DFT results

HfIn2BaF8 in P2/m, No. 10 by DFT-r2SCAN => EFG V_zz (Ba) 6.78 ×10²¹ V/m², asymmetry parameter η of the Ba EFG tensor 0.66, Ba NQCC (absolute value) 38.7 MHz, position of the highest-frequency peak in the barium NQR spectrum 20.7 MHz, EFG V_zz (In) 6.46 ×10²¹ V/m², asymmetry parameter η of the In EFG tensor 0.23
Pu5NaCl12 in C2/m, No. 12 by r2SCAN+rVV10 => EFG V_zz (Na) 0.73 ×10²¹ V/m², asymmetry parameter η of the Na EFG tensor 0.05, Na NQCC (absolute value) 1.82 MHz, position of the highest-frequency peak in the sodium NQR spectrum 0.912 MHz
Ag2Ba8Si in Cm, No. 8 by DFT-r2SCAN => EFG V_zz (Ag) -7.42 ×10²¹ V/m², asymmetry parameter η of the Ag EFG tensor 0.65, EFG V_zz (Si) 0.94 ×10²¹ V/m², asymmetry parameter η of the Si EFG tensor 0.52
MoY2Ba3O9 in C2/c, No. 15 by DFT-r2SCAN => EFG V_zz (Y) 0.65 ×10²¹ V/m², asymmetry parameter η of the Y EFG tensor 0.28, EFG V_zz (Mo) 1.81 ×10²¹ V/m², asymmetry parameter η of the Mo EFG tensor 0.63, Mo NQCC (absolute value) 0.964 MHz, position of the highest-frequency peak in the molybdenum NQR spectrum 0.271 MHz
Sn4Pd15Nb in P4/mmm, No. 123 by DFT-r2SCAN => EFG V_zz (Nb) 1.52 ×10²¹ V/m², asymmetry parameter η of the Nb EFG tensor 0.00, Nb NQCC (absolute value) 11.7 MHz, position of the highest-frequency peak in the niobium NQR spectrum 1.96 MHz
L12-ordered CuPt3 by DFT-r2SCAN => EFG V_zz (Cu) 0.00 ×10²¹ V/m²
LaSnSb2 in P4/nmm by r2SCAN+rVV10 => EFG V_zz (La) 8.69 ×10²¹ V/m², asymmetry parameter η of the La EFG tensor 0.00, La NQCC (absolute value) 43.3 MHz, position of the highest-frequency peak in the lanthanum NQR spectrum 9.28 MHz, EFG V_zz (Sn) 7.78 ×10²¹ V/m², asymmetry parameter η of the Sn EFG tensor 0.00
Cu6TiNbS8 in P-4m2 by DFT-r2SCAN => EFG V_zz (Ti) -0.08 ×10²¹ V/m², asymmetry parameter η of the Ti EFG tensor 0.00, Ti NQCC (absolute value) 0.478 MHz, position of the highest-frequency peak in the titanium NQR spectrum 0.103 MHz, EFG V_zz (Nb) 0.23 ×10²¹ V/m², asymmetry parameter η of the Nb EFG tensor 0.00
C5H11Cl2O3V in P-1, No. 2 by r2SCAN+rVV10 => EFG V_zz (V) 6.36 ×10²¹ V/m², asymmetry parameter η of the V EFG tensor 0.83, V NQCC (absolute value) 8.00 MHz, position of the highest-frequency peak in the vanadium NQR spectrum 1.59 MHz
ScYBa2S5 in Cmc2_1, No. 36 by r2SCAN+rVV10 => EFG V_zz (Y) 2.99 ×10²¹ V/m², asymmetry parameter η of the Y EFG tensor 0.75, EFG V_zz (Sc) 2.03 ×10²¹ V/m², asymmetry parameter η of the Sc EFG tensor 0.94, Sc NQCC (absolute value) 10.8 MHz, position of the highest-frequency peak in the scandium NQR spectrum 2.09 MHz
TlK3F4 in Amm2, No. 38 by DFT-r2SCAN => EFG V_zz (Tl) -3.50 ×10²¹ V/m², asymmetry parameter η of the Tl EFG tensor 0.32
Au4Ag5Mg in P-1, No. 2 by DFT-r2SCAN => EFG V_zz (Mg) 0.52 ×10²¹ V/m², asymmetry parameter η of the Mg EFG tensor 0.79, Mg NQCC (absolute value) 2.51 MHz, position of the highest-frequency peak in the magnesium NQR spectrum 0.687 MHz
TlGeCl3 in P21/m by r2SCAN+rVV10 => EFG V_zz (Tl) 3.38 ×10²¹ V/m², asymmetry parameter η of the Tl EFG tensor 0.55, EFG V_zz (Ge) -11.3 ×10²¹ V/m², asymmetry parameter η of the Ge EFG tensor 0.07, Ge NQCC (absolute value) 53.6 MHz, position of the highest-frequency peak in the germanium NQR spectrum 8.92 MHz
Cr2MoV2 in R-3m, No. 166 by DFT-r2SCAN => EFG V_zz (V) -0.01 ×10²¹ V/m², EFG V_zz (Mo) 2.28 ×10²¹ V/m², asymmetry parameter η of the Mo EFG tensor 0.00, Mo NQCC (absolute value) 1.21 MHz, position of the highest-frequency peak in the molybdenum NQR spectrum 0.364 MHz, EFG V_zz (Cr) 0.41 ×10²¹ V/m²
Al2MgSiN4 in I-42m, No. 121 by DFT-r2SCAN => EFG V_zz (Mg) 1.38 ×10²¹ V/m², asymmetry parameter η of the Mg EFG tensor 0.00, Mg NQCC (absolute value) 6.64 MHz, position of the highest-frequency peak in the magnesium NQR spectrum 1.99 MHz, EFG V_zz (Al) 0.73 ×10²¹ V/m², asymmetry parameter η of the Al EFG tensor 0.00
PuLi2AsN in I4/mcm, No. 140 by DFT-r2SCAN => EFG V_zz (Li) -0.194 ×10²¹ V/m², asymmetry parameter η of the Li EFG tensor 0.03, Li NQCC (absolute value) 0.188 MHz, position of the highest-frequency peak in the lithium NQR spectrum 0.094 MHz, EFG V_zz (As) 2.65 ×10²¹ V/m², asymmetry parameter η of the As EFG tensor 0.51